Simulation summary

Compound	Case	Theory	Remark	Result
CH3C(CH3)O on Rh(111)	-	rev-vdW-DF2	-	change in zero-point energy upon adsorption 0.01 eV; sum of net atomic Bader charges over the adsorbate -0.39 e; adsorption-induced work function change at a coverage of one adsorbate per 1.01 nm² -0.57 eV; highest harmonic wavenumber of the adsorbate 3023 cm^-1
Ru(EtCp)(dmpd) adsorbed on Ru(10-15)	dmpd: 2,4-dimethylpentadienyl	rev-vdW-DF2	-	change in zero-point energy upon adsorption -0.12 eV; sum of net atomic Bader charges over the adsorbate -0.26 e; adsorption-induced work function change at a coverage of one adsorbate per 1.69 nm² -0.93 eV; highest harmonic wavenumber of the adsorbate 3146 cm^-1
Ni(iPr-amd)2 adsorbed on Ni/Si-terminated NiSi(111)	iPr-amd: N,N'-diisopropylacetamidinate	rev-vdW-DF2	-	change in zero-point energy upon adsorption 0.01 eV; sum of net atomic Bader charges over the adsorbate -1.38 e; adsorption-induced work function change at a coverage of one adsorbate per 1.54 nm² -1.35 eV; highest harmonic wavenumber of the adsorbate 3050 cm^-1
MeCpH adsorbed on Sc/Si-terminated ScSi(010) (axes c < a < b)	MeCpH: 1-methylcyclopentadiene	rev-vdW-DF2	-	change in zero-point energy upon adsorption -0.04 eV; sum of net atomic Bader charges over the adsorbate -1.07 e; adsorption-induced work function change at a coverage of one adsorbate per 1.16 nm² 0.15 eV; highest harmonic wavenumber of the adsorbate 3124 cm^-1
cyclic CH(SiCl3)CHCHCHCH adsorbed on the Si-terminated (10-11) surface of hexagonal MoSi2	-	rev-vdW-DF2	-	change in zero-point energy upon adsorption 0.02 eV; sum of net atomic Bader charges over the adsorbate -1.19 e; adsorption-induced work function change at a coverage of one adsorbate per 1.07 nm² -0.12 eV; highest harmonic wavenumber of the adsorbate 3107 cm^-1
CH2NH on Mo(110)	-	rev-vdW-DF2	-	change in zero-point energy upon adsorption 0.01 eV; sum of net atomic Bader charges over the adsorbate -0.88 e; adsorption-induced work function change at a coverage of one adsorbate per 1.12 nm² -0.46 eV; highest harmonic wavenumber of the adsorbate 3361 cm^-1
TiCl4 on Si-terminated C54-TiSi2(111)	-	rev-vdW-DF2	-	change in zero-point energy upon adsorption 0 eV; sum of net atomic Bader charges over the adsorbate -0.67 e; adsorption-induced work function change at a coverage of one adsorbate per 1.36 nm² 0.62 eV; highest harmonic wavenumber of the adsorbate 404 cm^-1
CH3CH2CH3* on N/Ti-terminated TiN(100)	-	rev-vdW-DF2	-	change in zero-point energy upon adsorption 0.01 eV; sum of net atomic Bader charges over the adsorbate -0.04 e; adsorption-induced work function change at a coverage of one adsorbate per 1.07 nm² -0.21 eV; highest harmonic wavenumber of the adsorbate 3004 cm^-1
Al(CH3)2F* on Al/Ir-terminated IrAl(110)	-	rev-vdW-DF2	-	change in zero-point energy upon adsorption 0.06 eV; sum of net atomic Bader charges over the adsorbate 0.27 e; adsorption-induced work function change at a coverage of one adsorbate per 1.02 nm² -0.28 eV; highest harmonic wavenumber of the adsorbate 3016 cm^-1
CH3CHO adsorbed on Al-terminated RuAl(100)	-	rev-vdW-DF2	-	change in zero-point energy upon adsorption 0.03 eV; sum of net atomic Bader charges over the adsorbate -1.55 e; adsorption-induced work function change at a coverage of one adsorbate per 1.07 nm² 0.65 eV; highest harmonic wavenumber of the adsorbate 2976 cm^-1
CH4 adsorbed on Ru/Si-terminated CsCl-type RuSi(110)	-	rev-vdW-DF2	-	change in zero-point energy upon adsorption 0.02 eV; sum of net atomic Bader charges over the adsorbate -0.02 e; adsorption-induced work function change at a coverage of one adsorbate per 0.97 nm² -0.09 eV; highest harmonic wavenumber of the adsorbate 3055 cm^-1
(CH3)3CNH2 adsorbed on W(110)	-	rev-vdW-DF2	-	change in zero-point energy upon adsorption 0.03 eV; sum of net atomic Bader charges over the adsorbate 0.02 e; adsorption-induced work function change at a coverage of one adsorbate per 1.14 nm² -1.14 eV; highest harmonic wavenumber of the adsorbate 3338 cm^-1
AlCl2I adsorbed on Al/Co-terminated CoAl(110)	-	rev-vdW-DF2	a pose with a barely broken bond is lower; some starts fell apart, so it may be short-lived	change in zero-point energy upon adsorption 0.01 eV; sum of net atomic Bader charges over the adsorbate -0.02 e; adsorption-induced work function change at a coverage of one adsorbate per 0.91 nm² 0.51 eV; highest harmonic wavenumber of the adsorbate 479 cm^-1
cyclo[CH(SiCl3)CHCHCHCH] on Si-terminated IrSi(011) (axes b < a < c)	-	rev-vdW-DF2	-	change in zero-point energy upon adsorption 0.03 eV; sum of net atomic Bader charges over the adsorbate -1.15 e; adsorption-induced work function change at a coverage of one adsorbate per 1.57 nm² 0.08 eV; highest harmonic wavenumber of the adsorbate 3106 cm^-1
CH3OH/Mo5Si3(110) (Si-terminated)	-	rev-vdW-DF2	-	change in zero-point energy upon adsorption 0.06 eV; sum of net atomic Bader charges over the adsorbate 0.00 e; adsorption-induced work function change at a coverage of one adsorbate per 1.01 nm² -0.89 eV; highest harmonic wavenumber of the adsorbate 3441 cm^-1
Al(iPr-amd)Cl2 adsorbed on Al-terminated θ-CuAl2(001)	iPr-amd: N,N'-diisopropylacetamidinate	rev-vdW-DF2	-	change in zero-point energy upon adsorption -0.01 eV; sum of net atomic Bader charges over the adsorbate -1.92 e; adsorption-induced work function change at a coverage of one adsorbate per 1.83 nm² -0.45 eV; highest harmonic wavenumber of the adsorbate 3040 cm^-1
Ni(tmeda)Cl2 adsorbed on Al/Ni-terminated NiAl(110)	tmeda: tetramethylethylenediamine	rev-vdW-DF2	-	change in zero-point energy upon adsorption -0.03 eV; sum of net atomic Bader charges over the adsorbate -0.66 e; adsorption-induced work function change at a coverage of one adsorbate per 1.64 nm² -1.48 eV; highest harmonic wavenumber of the adsorbate 3055 cm^-1
PH3 adsorbed on Si-terminated Mo3Si(110)	-	rev-vdW-DF2	-	change in zero-point energy upon adsorption 0.1 eV; sum of net atomic Bader charges over the adsorbate 0.02 e; adsorption-induced work function change at a coverage of one adsorbate per 1.35 nm² -0.35 eV; highest harmonic wavenumber of the adsorbate 2325 cm^-1
BH2F on Ir(211)	-	rev-vdW-DF2	a bond is so stretched that an adsorbate may be little more than its pieces; some starts fell apart, so it may be short-lived	change in zero-point energy upon adsorption -0.02 eV; sum of net atomic Bader charges over the adsorbate -0.07 e; adsorption-induced work function change at a coverage of one adsorbate per 1.09 nm² 0.08 eV; highest harmonic wavenumber of the adsorbate 2457 cm^-1
TaF5/TaSi2(10-12) (Si-terminated)	-	rev-vdW-DF2	-	change in zero-point energy upon adsorption 0 eV; sum of net atomic Bader charges over the adsorbate -0.35 e; adsorption-induced work function change at a coverage of one adsorbate per 1.53 nm² 0.33 eV; highest harmonic wavenumber of the adsorbate 677 cm^-1
AlH3 on Cu(111)	-	rev-vdW-DF2	some starts fell apart, so it may be short-lived	change in zero-point energy upon adsorption 0.07 eV; sum of net atomic Bader charges over the adsorbate 0.28 e; adsorption-induced work function change at a coverage of one adsorbate per 0.9 nm² 0.01 eV; highest harmonic wavenumber of the adsorbate 1901 cm^-1
atomic Cl adsorbed on Mo/N-terminated β-Mo2N(001)	-	rev-vdW-DF2	-	change in zero-point energy upon adsorption 0.03 eV; sum of net atomic Bader charges over the adsorbate -0.61 e; adsorption-induced work function change at a coverage of one adsorbate per 1.08 nm² 0.21 eV; highest harmonic wavenumber of the adsorbate 227 cm^-1
atomic Cl adsorbed on Si-terminated CoSi2(111)	-	rev-vdW-DF2	-	change in zero-point energy upon adsorption 0.03 eV; sum of net atomic Bader charges over the adsorbate -0.63 e; adsorption-induced work function change at a coverage of one adsorbate per 1.12 nm² -0.04 eV; highest harmonic wavenumber of the adsorbate 253 cm^-1
adsorbed CH3CH2CH3 on the Si-terminated (011) surface of MnP-type RhSi (axis convention b < a < c)	-	rev-vdW-DF2	-	change in zero-point energy upon adsorption -0.01 eV; sum of net atomic Bader charges over the adsorbate -0.02 e; adsorption-induced work function change at a coverage of one adsorbate per 1.58 nm² -0.13 eV; highest harmonic wavenumber of the adsorbate 2996 cm^-1